DFT results

Within HSEsol, GaAgMgCa (F-43m) is found to have a computed band gap of 0.00 eV. A neutral Bi vacancy in Cs4Ag2PBi (Amm2) (32-atom cell) was studied in LDA, where its computed widest gap near the Fermi level equals 0.739 eV and its computed gap between filled and empty levels equals 0.000 eV.